DFT results

DFT (PBEsol) run on UAs₂ in Pnma, #62, (010)-oriented surface, 7.6 Å film finished: work function = 4.1 eV
r2SCAN+SOC run on NbV2Mo in P4/mmm, (110) surface, 6.5 Å film finished: work function = 4.7 eV
hybrid DFT (HSE06) run on MnPt4Ni5 in P4/m, (101) surface, 9.2 Å film finished: work function = 4.5 eV
HSE12s run on WTi₃O₈ in Immm, #71, (001)-oriented surface, 10.0 Å film (remark: doubtful: this k-mesh is coarse for a metal) finished: work function = 4.4 eV
hybrid DFT (HSE06) run on ScTiPd₂ in P4/mmm, #123, (110)-oriented surface, 8.9 Å film finished: work function = 3.7 eV
r2SCAN+rVV10 run on BaLa₂Se₃ in P3̄m1, #164, (101̄0)-oriented surface, 15.0 Å film finished: work function = 3.4 eV
r2SCAN+D3(BJ)+SOC run on NbRhPtCu in I4̄m2, #119, (100)-oriented surface, 7.8 Å film finished: work function = 4.7 eV
DFT (PBEsol) run on BaVF₆ in R3̄m, #166, (112̄0)-oriented surface, 11.1 Å film finished: work function = 5.5 eV
DFT (r2SCAN) run on AsTe2, (0001) film, about 11 Å thick finished: work function = 5.3 eV
r2SCAN+SOC run on HfAlC2 in P4/mmm, (110) surface, 11.3 Å film finished: work function = 4.3 eV
DFT (PBEsol) run on Ba3Al4 in Immm, (100) surface, 11.4 Å film finished: work function = 2.7 eV
HSEsol run on Ba₅AgZn₄ in P4/mmm, #123, (110)-oriented surface, 11.3 Å film finished: work function = 2.5 eV
DFT (PBEsol) run on IrCo5Al6 in Cmmm, (010) surface, 18.2 Å film finished: work function = 4.9 eV
MGGAC run on TiTaNb in I4mm, #107, (100)-oriented surface, 8.2 Å film finished: work function = 3.6 eV
DFT (PBEsol) run on Sc5Co in C2/m, (100) surface, 5.1 Å film finished: work function = 3.5 eV
DFT (r2SCAN) run on Sc₃CAs in Cmcm, #63, (100)-oriented surface, 3.5 Å film finished: work function = 3.0 eV
DFT (PBEsol) run on MgSc₄PtCu₂ in R3̄m, #166, (101̄0)-oriented surface, 5.4 Å film finished: work function = 3.4 eV
DFT (PBEsol) run on Ti₂Mo₂N₃ in I4/mmm, #139, (100)-oriented surface, 8.4 Å film finished: work function = 3.5 eV
optPBE-vdW run on LaFeAl₄ in Pmma, #51, (001)-oriented surface, 13.8 Å film finished: work function = 3.2 eV
HSE03 run on La₄Ag₃Cu in P4/mmm, #123, (110)-oriented surface, 13.1 Å film finished: work function = 2.9 eV
DFT (PBEsol) run on Hf3RhPd2Al3, (10-10) film, about 12 Å thick (on the ordered crystal's own axes), with Li for the outermost Pd finished: work function = 3.6 eV
r2SCAN+SOC run on RuPtZnAl in F4̄3m, #216, (110)-oriented surface, 4.2 Å film finished: work function = 4.8 eV
DFT (r2SCAN) run on La₅AgZn₄, (110) slab, about 8 Å thick, with Au for the outermost Ag finished: work function = 3.1 eV
DFT (r2SCAN) run on Ta2NbVN4 in P-6m2, (11-20) surface, 7.2 Å film (remark: doubtful) finished: work function = 4.2 eV
hybrid DFT (HSE06) run on Ti₂Ag in I4/mmm, #139, (101)-oriented surface, 14.1 Å film finished: work function = 3.2 eV
SOGGA run on W₄Ni₃ in Cm, #8, (010)-oriented surface, 5.3 Å film (remark: doubtful: the cells may differ in a second way, such as a distortion that only some of them made, so their differences needn't come from the stated change) finished: work function = 4.3 eV
DFT (PBEsol) run on Ti₃Zn₂Ga in Cmmm, #65, (100)-oriented surface, 5.9 Å film finished: work function = 4.0 eV
DFT (r2SCAN) run on YWO4 in C2/c, (010) surface, 5.5 Å film (remark: doubtful: the cell's symmetry or starting geometry may have kept it from a lower structure) finished: work function = 3.3 eV
r2SCAN+D3(BJ) run on TiSTe in P2/m, #10, nanosheet, 1 layer finished: work function = 5.2 eV
DFT (PBEsol) run on Ta3NbC2N2 in P-6m2, (11-20) surface, 7.4 Å film finished: work function = 4.3 eV
DFT (PBEsol) run on MgY₃N in R3̄c, #167, (101̄0)-oriented surface, 3.9 Å film finished: work function = 2.9 eV
r2SCAN+SOC run on Hf4NbC2N3 in I4mm, (110) surface, 9.0 Å film finished: work function = 2.5 eV